1. Hf6NiSi2 (space group P-62m): r²SCAN field gradient Vzz (Ni) 9.44 ×10²¹ V/m², field gradient's asymmetry (Ni) 0.00, quadrupole coupling size (Ni) 37.0 MHz, highest NQR line (Ni) 18.5 MHz, field gradient Vzz (Si) 2.23 ×10²¹ V/m², field gradient's asymmetry (Si) 0.00
2. La3Ni8Ga (space group R3m): r²SCAN field gradient Vzz (Ga) -2.99 ×10²¹ V/m², field gradient's asymmetry (Ga) 0.00, quadrupole coupling size (Ga) 12.4 MHz, highest NQR line (Ga) 6.19 MHz
3. VTiY₂O₆ (space group No. 14): r²SCAN+U field gradient Vzz (V) -0.60 ×10²¹ V/m², field gradient's asymmetry (V) 0.35, quadrupole coupling size (V) 0.760 MHz, highest NQR line (V) 0.161 MHz
4. Al₃Ag₂ (space group No. 166): r²SCAN field gradient Vzz (Ag) -3.11 ×10²¹ V/m², field gradient's asymmetry (Ag) 0.00
5. NaTl3U2Te6 (space group C2/m): r²SCAN+rVV10 field gradient Vzz (Na) -0.18 ×10²¹ V/m², field gradient's asymmetry (Na) 0.69, quadrupole coupling size (Na) 0.444 MHz, highest NQR line (Na) 0.239 MHz
6. CaLa3Co2O8 (space group Cm): r²SCAN+U field gradient Vzz (Ca) -2.60 ×10²¹ V/m², field gradient's asymmetry (Ca) 0.34, quadrupole coupling size (Ca) 2.57 MHz, highest NQR line (Ca) 0.544 MHz
7. K3Sc2InTe6 (space group C2/m): r²SCAN+rVV10 field gradient Vzz (Sc) -0.01 ×10²¹ V/m², field gradient's asymmetry (Sc) 0.66, quadrupole coupling size (Sc) 0.052 MHz, highest NQR line (Sc) 0.011 MHz, field gradient Vzz (In) -0.75 ×10²¹ V/m², field gradient's asymmetry (In) 0.12
8. Pd₅La₃Si (space group No. 74): r²SCAN field gradient Vzz (Si) 0.41 ×10²¹ V/m², field gradient's asymmetry (Si) 0.06
9. Hf2Nb2Rh (space group I4/mmm): r²SCAN field gradient Vzz (Hf) -1.88 ×10²¹ V/m², field gradient's asymmetry (Hf) 0.00, quadrupole coupling size (Hf) 153 MHz, highest NQR line (Hf) 32.9 MHz, field gradient Vzz (Nb) 6.52 ×10²¹ V/m², field gradient's asymmetry (Nb) 0.00
10. CuNi₄Ta (space group No. 216): r²SCAN field gradient Vzz (Ta) 0.00 ×10²¹ V/m², field gradient Vzz (Ni) -3.91 ×10²¹ V/m², field gradient's asymmetry (Ni) 0.00, quadrupole coupling size (Ni) 15.3 MHz, highest NQR line (Ni) 7.65 MHz, field gradient Vzz (Cu) 0.00 ×10²¹ V/m²
11. GaRuSc₄ (space group No. 123): r²SCAN field gradient Vzz (Ru) 2.78 ×10²¹ V/m², field gradient's asymmetry (Ru) 0.00, quadrupole coupling size (Ru) 31.0 MHz, highest NQR line (Ru) 9.29 MHz, field gradient Vzz (Ga) -5.59 ×10²¹ V/m², field gradient's asymmetry (Ga) 0.00
12. Ga₃CuHf₄ (space group No. 25): r²SCAN field gradient Vzz (Cu) -1.59 ×10²¹ V/m², field gradient's asymmetry (Cu) 0.66, quadrupole coupling size (Cu) 8.45 MHz, highest NQR line (Cu) 4.52 MHz
13. Rb₂CrCl₅·H₂O (space group No. 62): r²SCAN+U field gradient Vzz (Rb) 2.33 ×10²¹ V/m², field gradient's asymmetry (Rb) 0.38, quadrupole coupling size (Rb) 7.53 MHz, highest NQR line (Rb) 3.86 MHz, field gradient Vzz (Cr) 1.32 ×10²¹ V/m², field gradient's asymmetry (Cr) 0.05
14. BiNi₂Y₅ (space group No. 140): r²SCAN field gradient Vzz (Ni) 2.80 ×10²¹ V/m², field gradient's asymmetry (Ni) 0.89, quadrupole coupling size (Ni) 11.0 MHz, highest NQR line (Ni) 6.16 MHz, field gradient Vzz (Bi) 1.38 ×10²¹ V/m², field gradient's asymmetry (Bi) 0.00
15. AlZnAu₄ (space group No. 15): r²SCAN field gradient Vzz (Zn) 3.35 ×10²¹ V/m², field gradient's asymmetry (Zn) 0.45, quadrupole coupling size (Zn) 9.89 MHz, highest NQR line (Zn) 2.86 MHz, field gradient Vzz (Al) 0.86 ×10²¹ V/m², field gradient's asymmetry (Al) 0.31
16. Rb2Tl2PbCl6 (space group C2/m): r²SCAN+rVV10 field gradient Vzz (Rb) -2.31 ×10²¹ V/m², field gradient's asymmetry (Rb) 0.79, quadrupole coupling size (Rb) 7.44 MHz, highest NQR line (Rb) 4.09 MHz, field gradient Vzz (Tl) 2.27 ×10²¹ V/m², field gradient's asymmetry (Tl) 0.29
17. SnAu₆Pd (space group No. 187): r²SCAN field gradient Vzz (Sn) 1.67 ×10²¹ V/m², field gradient's asymmetry (Sn) 0.00
18. Y3Cu2Ag3 (space group P-62m): r²SCAN field gradient Vzz (Ag) 12.5 ×10²¹ V/m², field gradient's asymmetry (Ag) 0.05
19. TaNpK₂O₆ (space group No. 225): r²SCAN+U field gradient Vzz (K) 0.093 ×10²¹ V/m², field gradient's asymmetry (K) 0.00, quadrupole coupling size (K) 0.136 MHz, highest NQR line (K) 0.068 MHz, field gradient Vzz (Ta) 0.81 ×10²¹ V/m², field gradient's asymmetry (Ta) 0.00
20. C11H12ClN3O (space group P-1): r²SCAN+rVV10 field gradient Vzz (O) -13.9 ×10²¹ V/m², field gradient's asymmetry (O) 0.83, quadrupole coupling size (O) 8.61 MHz, highest NQR line (O) 2.34 MHz, field gradient Vzz (Cl) -2.11 ×10²¹ V/m², field gradient's asymmetry (Cl) 0.82
21. Ga₂Ru₂CaC (space group No. 123): r²SCAN field gradient Vzz (Ca) -1.25 ×10²¹ V/m², field gradient's asymmetry (Ca) 0.00, quadrupole coupling size (Ca) 1.23 MHz, highest NQR line (Ca) 0.264 MHz, field gradient Vzz (Ru) -5.73 ×10²¹ V/m², field gradient's asymmetry (Ru) 0.26
22. InGaF4 (space group Cmcm): r²SCAN field gradient Vzz (In) 1.36 ×10²¹ V/m², field gradient's asymmetry (In) 0.46, quadrupole coupling size (In) 25.4 MHz, highest NQR line (In) 4.15 MHz, field gradient Vzz (Ga) -6.33 ×10²¹ V/m², field gradient's asymmetry (Ga) 0.02
23. BiCuHf (space group No. 51): r²SCAN+rVV10 field gradient Vzz (Hf) -21.2 ×10²¹ V/m², field gradient's asymmetry (Hf) 0.55, quadrupole coupling size (Hf) 1724 MHz, highest NQR line (Hf) 358 MHz, field gradient Vzz (Cu) 5.24 ×10²¹ V/m², field gradient's asymmetry (Cu) 0.99
24. KSnCO₇P (space group No. 4): r²SCAN field gradient Vzz (K) -2.49 ×10²¹ V/m², field gradient's asymmetry (K) 0.76, quadrupole coupling size (K) 3.63 MHz, highest NQR line (K) 1.98 MHz, field gradient Vzz (Sn) -6.03 ×10²¹ V/m², field gradient's asymmetry (Sn) 0.40
25. Os₂BaRb₂O₇ (space group No. 139): r²SCAN field gradient Vzz (Rb) 3.22 ×10²¹ V/m², field gradient's asymmetry (Rb) 0.00, quadrupole coupling size (Rb) 10.4 MHz, highest NQR line (Rb) 5.20 MHz, field gradient Vzz (Ba) 2.30 ×10²¹ V/m², field gradient's asymmetry (Ba) 0.00
26. C3H5F5O2S (space group P21/c): r²SCAN+rVV10 field gradient Vzz (S) -11.5 ×10²¹ V/m², field gradient's asymmetry (S) 0.04, quadrupole coupling size (S) 19.3 MHz, highest NQR line (S) 9.64 MHz
27. BiMgTi(PO4)3 (space group R3c): r²SCAN field gradient Vzz (P) 3.22 ×10²¹ V/m², field gradient's asymmetry (P) 0.70
28. SnAlPd₁₄ (space group No. 123): r²SCAN field gradient Vzz (Al) -0.64 ×10²¹ V/m², field gradient's asymmetry (Al) 0.00, quadrupole coupling size (Al) 2.27 MHz, highest NQR line (Al) 0.680 MHz, field gradient Vzz (Sn) -2.69 ×10²¹ V/m², field gradient's asymmetry (Sn) 0.00
29. NiPd3Sb2 (space group Cmc21): r²SCAN field gradient Vzz (Ni) -3.33 ×10²¹ V/m², field gradient's asymmetry (Ni) 0.86, quadrupole coupling size (Ni) 13.0 MHz, highest NQR line (Ni) 7.29 MHz
30. Nb8W2Mo (space group C2/m): r²SCAN field gradient Vzz (W) -1.26 ×10²¹ V/m², field gradient's asymmetry (W) 0.16
31. OsKF₆ (space group No. 148): r²SCAN field gradient Vzz (K) 1.16 ×10²¹ V/m², field gradient's asymmetry (K) 0.00, quadrupole coupling size (K) 1.69 MHz, highest NQR line (K) 0.846 MHz, field gradient Vzz (F) 13.7 ×10²¹ V/m², field gradient's asymmetry (F) 0.09
32. SrNi₂(PO₄)₂·2H₂O (space group No. 12): r²SCAN+U field gradient Vzz (Sr) -3.61 ×10²¹ V/m², field gradient's asymmetry (Sr) 0.81, quadrupole coupling size (Sr) 26.6 MHz, highest NQR line (Sr) 4.19 MHz, field gradient Vzz (Ni) -1.19 ×10²¹ V/m², field gradient's asymmetry (Ni) 0.61